Calculated properties

Task: estimate the PBEsol+DMFT result for an IrRh2(001) slab (#141) (11.4 Å thick).
Answer: largest persistent d-electron local moment in the paramagnet 0.150 μB, largest instantaneous d-shell moment m_inst 1.318 μB and quasi-particle mass in units of the bare band mass 1.140

Task: estimate the DFT (PBEsol) result for the (100) surface of CdNiF4 (Cmmm) (10.4 Å film).
Answer: net spin moment 0.33 μB/atom

Q: What does DFT (LDA) give for Ti4CP2N (#164)?
A: The density of electronic states g(E) within roughly 0.4 eV on either side of the Fermi level is 0.449 states/eV per atom.

Task: estimate the DD-r²SCANH result for Cd4Zn3Te7 (Imm2).
Answer: theoretical largest eigenvalue gap in the neighborhood of the Fermi level 1.772 eV and theoretical E_gap (HOMO-LUMO) 1.772 eV

Q: What does DFT (PBEsol) give for the (110) surface of NbMnRuIr (F-43m) (4.4 Å film)?
A: The surface formation energy is 2.41 J/m2.

Q: What does DFT (PBEsol) give for a WPt4Cu3(100) slab (#139) (3.9 Å thick)?
A: The density of electronic states g(E) within roughly 0.2 eV on either side of the Fermi level is 0.797 states/eV per atom.

Q: What does DFT (LDA) give for a ZrCuGa(11-20) slab (#187) (4.1 Å thick)?
A: The WF is 4.30 eV.

Task: estimate the DFT (r2SCAN) result for a neutral Ti antisite on the vanadium site in TiV4Mo3 (#123) (32-atom simulation cell) (remark: doubtful: the result may have an error that comes from the set-up or the analysis).
Answer: mean outward relaxation of the nearest neighbours around the defect 0.021 Å

Q: What does MACE-MPA-0 (machine-learned potential) give for Ta6CrGa (Pm-3)?
A: The shear modulus (VRH average) is 64.98 GPa, the modulus of elasticity (Hill average) is 168.9 GPa, the C11 is 244.1 GPa, the C12 is 88.61 GPa, the C44 is 57.63 GPa and the maximum phonon frequency at Γ (simulation cell) is 124.8 1/cm.

Task: estimate the hybrid DFT (HSE06) result for a neutral He interstitial defect in LiSrCuF6 (#149) (27-atom simulation cell).
Answer: theoretical largest eigenvalue gap in the neighborhood of the Fermi level 4.905 eV, theoretical E_gap (HOMO-LUMO) 4.185 eV, net magnetic moment of the simulation cell (spin only) 6 μB and max. atomic spin moment ms 1.315 μB

Task: estimate the WC result for the (11-20) surface of PtFeO2 (R-3m) (5.6 Å film).
Answer: net spin moment 0.95 μB/atom

Q: What does DFT (r2SCAN) give for Rb replacing Sr in SrGe2O5 (#15) (substituted fraction x = 1/4)?
A: The cell parameter a is 6.769 Å, the cell length b is 9.029 Å, the unit-cell parameter c is 7.049 Å, the mean dopant-site bond length (CN = 7) is 2.686 Å and the ΔV_atom/V_atom is 2.487 %.

Task: estimate the DFT (PBEsol) result for Mn2Co3CuNi2 (Fmmm).
Answer: density of electronic states g(E) within roughly 0.4 eV on either side of the Fermi level 1.405 states/eV per atom, spin polarization near the Fermi level 16.18 %, max. atomic spin moment ms 2.589 μB and ΔE_mix vs. P4/mmm MnCo2Ni and P4/mmm MnCu2Ni 30.34 meV atom⁻¹

Task: estimate the hybrid DFT (HSE06) result for MgLaCu2Al (#119).
Answer: density of electronic states g(E) within roughly 0.2 eV on either side of the Fermi level 0.665 states/eV per atom

Q: What does WC give for a Ta4Rh5In(110) slab (#123) (8.1 Å thick)?
A: The WF is 4.29 eV.

Task: estimate the DFT (r2SCAN) result for a Nb2O2F3(001) slab (#15) (5.4 Å thick).
Answer: average nearest-neighbor distance ⟨dNN⟩ 1.951 Å, film thickness t from the outermost nuclear positions 7.058 Å and separation of the closest pair of atoms 1.848 Å